Computed values

We ran GGA-PBE on HfGeTi2O8 (P2) and found that its ΔH$_{f}$ is -2.76 eV atom⁻¹. We ran LDA on monoclinic Sn$_{2}$HfGeSi$_{2}$N$_{8}$ (Pm) (ε$_{biax}$ = +1.6% in the (001) plane) and found that its electron band mass is 0.32 m₀.